Calculations on Mg-substituted polar orthorhombic HfO₂ with Mg on 3.12% of cation sites and 1.56% of the O sites vacant to compensate it ((111) film, εxx = εyy = 0%, single SQS cell (Hf₃₁MgO₆₃)) with r2SCAN+rVV10 (remark: not checked against measurements) yield an average low-frequency dielectric constant at constant strain of 20.8, a static dielectric constant normal to the film at fixed strain of 21.0, an average ion-clamped dielectric constant ε∞ of 4.66, a long-axis (a) static dielectric constant, strain-clamped of 18.5, an εb at fixed strain (static) of 22.2 and a polar-axis (c) static dielectric constant, strain-clamped of 21.6.
Calculations on Pca2₁ ZrO₂ (-2% biaxial strain in the (011) plane of the film) with r2SCAN+rVV10 (remark: not checked against measurements) yield an average low-frequency dielectric constant at constant strain of 24.0, a static dielectric constant normal to the film at fixed strain of 25.9, an average ion-clamped dielectric constant ε∞ of 5.07, a long-axis (a) static dielectric constant, strain-clamped of 20.1, an εb at fixed strain (static) of 25.7 and a polar-axis (c) static dielectric constant, strain-clamped of 26.1.
Calculations on tetragonal (P42/nmc) ZrO2 with Gd on 6.25% of the cation sites and compensating vacancies on 1.56% of the O sites (clamped to the polar phase's (111) plane at -2% biaxial strain, in its own lowest orientation, one quasi-random Zr30Gd2O63 cell) with DFT-LDA (remark: the same calculation in r2SCAN+rVV10 missed its lab check) yield an average low-frequency dielectric constant at constant strain of 35.4, a static permittivity normal to the film at fixed strain, with its fourfold axis at about 55° to the film's normal of 41.9, a lowest principal static dielectric constant at constant strain of 23.8, an intermediate principal value of the clamped static dielectric tensor of 33.4 and a highest principal static relative permittivity at constant strain of 49.0.
Calculations on t-ZrO₂:Mg (P42/nmc) with 3.12% Mg on the cation sublattice and 1.56% charge-compensating V_O on the O sublattice (Zr₃₁MgO₆₃ SQS supercell, one configuration, matched to the polar phase's (111) plane at +3% biaxial strain, own lowest-energy orientation) with r2SCAN+rVV10 (remark: this method missed its lab check; the tetragonal cell is distorted, and is tetragonal only on average) yield an average low-frequency dielectric constant at constant strain of 32.9, a static permittivity normal to the film at fixed strain, with its fourfold axis at about 55° to the film's normal of 25.3, a lowest principal static dielectric constant at constant strain of 20.0, an intermediate principal value of the clamped static dielectric tensor of 30.2 and a highest principal static relative permittivity at constant strain of 48.4.
With GGA-PBEsol, we obtain for polar orthorhombic (Pca21) HfO2 with Al on 3.12% of the cation sites and V on 3.12% of the cation sites (stress-free, one quasi-random Hf30AlVO64 cell) an average low-frequency dielectric constant at constant strain of 26.1, a long-axis (a) static dielectric constant, strain-clamped of 24.1, an εb at fixed strain (static) of 27.5 and a polar-axis (c) static dielectric constant, strain-clamped of 26.7.
With r2SCAN+rVV10, we obtain for O-deficient, Sr-doped monoclinic ZrO₂ (P21/c), 3.12% of cation sites holding Sr and 1.56% of O sites empty for charge neutrality (Zr₃₁SrO₆₃ SQS supercell, one configuration, matched to the polar phase's (001) plane at 0% biaxial strain, own lowest-energy orientation) (remark: not checked against measurements) an average low-frequency dielectric constant at constant strain of 19.9, a static permittivity normal to the film at fixed strain, with its long axis along the film's normal and its twofold axis in the film's plane of 16.7, an average ion-clamped dielectric constant ε∞ of 4.85, a lowest principal static dielectric constant at constant strain of 16.4, an intermediate principal value of the clamped static dielectric tensor of 21.3 and a highest principal static relative permittivity at constant strain of 21.9.
With GGA-PBEsol, we obtain for Y-Nb co-doped m-HfO₂ (P21/c), 6.25 cat% Y and 6.25 cat% Nb (Hf₂₈Y₂Nb₂O₆₄ SQS supercell, one configuration, matched to the polar phase's (001) plane at 0% biaxial strain, own lowest-energy orientation) (remark: not checked against measurements) an average low-frequency dielectric constant at constant strain of 19.2, a static permittivity normal to the film at fixed strain, with its long axis along the film's normal and its twofold axis in the film's plane of 15.9, an average ion-clamped dielectric constant ε∞ of 5.07, a lowest principal static dielectric constant at constant strain of 15.5, an intermediate principal value of the clamped static dielectric tensor of 20.7 and a highest principal static relative permittivity at constant strain of 21.5.
With r2SCAN+rVV10, we obtain for polar orthorhombic (Pca21) Hf0.5Zr0.5O2 ((101) film at +1% biaxial strain, one quasi-random Hf16Zr16O64 cell) (remark: not checked against measurements) an average low-frequency dielectric constant at constant strain of 23.8, a static dielectric constant normal to the film at fixed strain of 22.2, an average ion-clamped dielectric constant ε∞ of 4.90, a long-axis (a) static dielectric constant, strain-clamped of 20.4, an εb at fixed strain (static) of 26.5 and a polar-axis (c) static dielectric constant, strain-clamped of 24.6.
Calculations on a (111) superlattice of perovskite SrTiO3 and CaHfO3 (1 and 1 cation planes in turn, stress-free, space group Pc, pseudocubic axes a ≤ b ≤ c, single domain at 0 K and fixed strain) with DFT-LDA (remark: the same calculation in r2SCAN+rVV10 missed its lab check; the cell is polar, so this may be a frozen ferroelectric's response; omits the quantum motion that keeps real SrTiO3 non-polar) yield an orientationally averaged static dielectric constant of 45.2, a static permittivity ε⊥ perpendicular to the layers of 44.4, a zero-frequency relative permittivity along a of 48.6, a b-axis static k value of 43.5 and a static εr along c of 43.5.
Calculations on tetragonal (P42/nmc) HfO₂ with Ce on 12.5% of the cation sites, the dopants occupying adjacent cation planes in turn, normal to the c axis of the polar phase (fully relaxed Hf₂₈Ce₄O₆₄ supercell) with r2SCAN meta-GGA (remark: the same calculation in r2SCAN+rVV10 missed its lab check; the tetragonal cell is distorted, and is tetragonal only on average) yield an average low-frequency dielectric constant at constant strain of 30.8, a lowest principal static dielectric constant at constant strain of 26.5, an intermediate principal value of the clamped static dielectric tensor of 32.2 and a highest principal static relative permittivity at constant strain of 33.8.
Calculations on Al-Ta co-doped m-HfO₂ (P21/c), 6.25 cat% Al and 6.25 cat% Ta (Hf₂₈Al₂Ta₂O₆₄ SQS supercell, one configuration, matched to the polar phase's (001) plane at 0% biaxial strain, own lowest-energy orientation) with r2SCAN meta-GGA (remark: not checked against measurements) yield an average low-frequency dielectric constant at constant strain of 18.7, a static permittivity normal to the film at fixed strain, with its long axis along the film's normal and its twofold axis in the film's plane of 15.6, an average ion-clamped dielectric constant ε∞ of 4.58, a lowest principal static dielectric constant at constant strain of 15.4, an intermediate principal value of the clamped static dielectric tensor of 20.0 and a highest principal static relative permittivity at constant strain of 20.6.
With DFT-LDA, we obtain for titanium-doped tetragonal-phase HfO₂ (P42/nmc), doping level 6.25% of cation sites (Hf₃₀Ti₂O₆₄ SQS supercell, one configuration, matched to the polar phase's (111) plane at +3% biaxial strain, own lowest-energy orientation) (remark: the same calculation in r2SCAN+rVV10 missed its lab check; the tetragonal cell is distorted, and is tetragonal only on average) an average low-frequency dielectric constant at constant strain of 49.7, a static permittivity normal to the film at fixed strain, with its fourfold axis at about 55° to the film's normal of 26.5, a lowest principal static dielectric constant at constant strain of 19.8, an intermediate principal value of the clamped static dielectric tensor of 33.8 and a highest principal static relative permittivity at constant strain of 95.6.
Calculations on O-deficient, Al-doped monoclinic ZrO₂ (P21/c), 6.25% of cation sites holding Al and 1.56% of O sites empty for charge neutrality (Zr₃₀Al₂O₆₃ SQS supercell, one configuration, matched to the polar phase's (001) plane at 0% biaxial strain, own lowest-energy orientation) with DFT-LDA (remark: not checked against measurements) yield an average low-frequency dielectric constant at constant strain of 19.0, a static permittivity normal to the film at fixed strain, with its long axis along the film's normal and its twofold axis in the film's plane of 16.1, an average ion-clamped dielectric constant ε∞ of 5.19, a lowest principal static dielectric constant at constant strain of 15.8, an intermediate principal value of the clamped static dielectric tensor of 20.1 and a highest principal static relative permittivity at constant strain of 21.1.
Calculations on polar orthorhombic (Pca21) Hf0.5Zr0.5O2 with Er on 6.25% of the cation sites and compensating vacancies on 1.56% of the O sites ((111) film at 0% biaxial strain, one quasi-random Hf15Zr15Er2O63 cell) with r2SCAN meta-GGA (remark: not checked against measurements) yield an average low-frequency dielectric constant at constant strain of 23.5, a static dielectric constant normal to the film at fixed strain of 23.2, an average ion-clamped dielectric constant ε∞ of 4.80, a long-axis (a) static dielectric constant, strain-clamped of 20.3, an εb at fixed strain (static) of 25.0 and a polar-axis (c) static dielectric constant, strain-clamped of 25.3.
With GGA-PBEsol, we obtain for Sr-substituted polar orthorhombic Hf₀.₅Zr₀.₅O₂ with Sr on 6.25% of cation sites and 3.12% of the O sites vacant to compensate it ((001) film, εxx = εyy = -2%, single SQS cell (Hf₁₅Zr₁₅Sr₂O₆₂)) (remark: not checked against measurements) an average low-frequency dielectric constant at constant strain of 23.1, a static dielectric constant normal to the film at fixed strain of 25.9, an average ion-clamped dielectric constant ε∞ of 5.21, a long-axis (a) static dielectric constant, strain-clamped of 20.4, an εb at fixed strain (static) of 22.9 and a polar-axis (c) static dielectric constant, strain-clamped of 25.9.
Calculations on O-deficient, Sc-doped monoclinic Hf₀.₅Zr₀.₅O₂ (P21/c), 6.25% of cation sites holding Sc and 1.56% of O sites empty for charge neutrality (Hf₁₅Zr₁₅Sc₂O₆₃ SQS supercell, one configuration, matched to the polar phase's (001) plane at +2% biaxial strain, own lowest-energy orientation) with r2SCAN meta-GGA (remark: not checked against measurements) yield an average low-frequency dielectric constant at constant strain of 18.6, an out-of-plane static dielectric constant at constant strain, long and twofold axes lying in the film plane of 20.7, an average ion-clamped dielectric constant ε∞ of 4.65, a lowest principal static dielectric constant at constant strain of 16.0, an intermediate principal value of the clamped static dielectric tensor of 19.0 and a highest principal static relative permittivity at constant strain of 20.8.
With r2SCAN meta-GGA, we obtain for tetragonal (P42/nmc) ZrO2 with Ge on 6.25% of the cation sites (clamped to the polar phase's (111) plane at -1% biaxial strain, in its own lowest orientation, one quasi-random Zr30Ge2O64 cell) (remark: the same calculation in r2SCAN+rVV10 missed its lab check; functionals disagree widely) an average low-frequency dielectric constant at constant strain of 66.2, a static permittivity normal to the film at fixed strain, with its fourfold axis at about 55° to the film's normal of 92.7, a lowest principal static dielectric constant at constant strain of 18.7, an intermediate principal value of the clamped static dielectric tensor of 46.0 and a highest principal static relative permittivity at constant strain of 134.0.
Calculations on O-deficient Sn-doped monoclinic HfO₂ (P21/c), 6.25% of cations replaced by Sn and 1.56% of O sites vacant without charge compensation (no applied stress, one SQS realization with cell contents Hf₃₀Sn₂O₆₃) with r2SCAN meta-GGA (remark: not checked against measurements) yield an average low-frequency dielectric constant at constant strain of 18.5, an average ion-clamped dielectric constant ε∞ of 4.65, a lowest principal static dielectric constant at constant strain of 15.2, an intermediate principal value of the clamped static dielectric tensor of 19.4 and a highest principal static relative permittivity at constant strain of 20.9.
With r2SCAN meta-GGA, we obtain for Pca2₁ HfO₂ (-3% biaxial strain in the (101) plane of the film) (remark: not checked against measurements) an average low-frequency dielectric constant at constant strain of 20.5, a static dielectric constant normal to the film at fixed strain of 22.3, an average ion-clamped dielectric constant ε∞ of 4.73, a long-axis (a) static dielectric constant, strain-clamped of 18.6, an εb at fixed strain (static) of 20.4 and a polar-axis (c) static dielectric constant, strain-clamped of 22.4.
With DFT-LDA, we obtain for tetragonal (P42/nmc) ZrO2 with Ti on 6.25% of the cation sites (clamped to the polar phase's (111) plane at -1% biaxial strain, in its own lowest orientation, one quasi-random Zr30Ti2O64 cell) (remark: the same calculation in r2SCAN+rVV10 missed its lab check) an average low-frequency dielectric constant at constant strain of 44.7, a static permittivity normal to the film at fixed strain, with its fourfold axis at about 55° to the film's normal of 54.1, a lowest principal static dielectric constant at constant strain of 21.8, an intermediate principal value of the clamped static dielectric tensor of 44.1 and a highest principal static relative permittivity at constant strain of 68.4.
Calculations on Ga-substituted polar orthorhombic ZrO₂ with Ga on 6.25% of cation sites and 1.56% of the O sites vacant to compensate it ((001) film, εxx = εyy = +1%, single SQS cell (Zr₃₀Ga₂O₆₃)) with r2SCAN meta-GGA (remark: not checked against measurements) yield an average low-frequency dielectric constant at constant strain of 29.7, a static dielectric constant normal to the film at fixed strain of 35.9, an average ion-clamped dielectric constant ε∞ of 4.95, a long-axis (a) static dielectric constant, strain-clamped of 21.7, an εb at fixed strain (static) of 31.5 and a polar-axis (c) static dielectric constant, strain-clamped of 35.9.
With r2SCAN+rVV10, we obtain for tetragonal (P42/nmc) HfO2 with Be on 3.12% of the cation sites and compensating vacancies on 1.56% of the O sites (clamped to the polar phase's (001) plane at -2% biaxial strain, in its own lowest orientation, one quasi-random Hf31BeO63 cell) (remark: this method missed its lab check; the tetragonal cell is distorted, and is tetragonal only on average) an average low-frequency dielectric constant at constant strain of 30.6, a static permittivity normal to the film at fixed strain, with its fourfold axis in the film's plane of 36.8, a lowest principal static dielectric constant at constant strain of 18.0, an intermediate principal value of the clamped static dielectric tensor of 33.9 and a highest principal static relative permittivity at constant strain of 39.9.
Calculations on monoclinic (P21/c) ZrO2 with La on 6.25% of the cation sites, Ti on 3.12% of the cation sites and compensating vacancies on 1.56% of the O sites (stress-free, one quasi-random Zr29La2TiO63 cell) with HSE06 hybrid DFT yield an average low-frequency dielectric constant at constant strain of 20.6, a lowest principal static dielectric constant at constant strain of 17.9, an intermediate principal value of the clamped static dielectric tensor of 21.0 and a highest principal static relative permittivity at constant strain of 22.8.
With r2SCAN+rVV10, we obtain for polar orthorhombic (Pca21) HfO2 with Ba on 6.25% of the cation sites and compensating vacancies on 3.12% of the O sites (stress-free, one quasi-random Hf30Ba2O62 cell) an average low-frequency dielectric constant at constant strain of 21.6, a long-axis (a) static dielectric constant, strain-clamped of 19.9, an εb at fixed strain (static) of 21.7 and a polar-axis (c) static dielectric constant, strain-clamped of 23.2.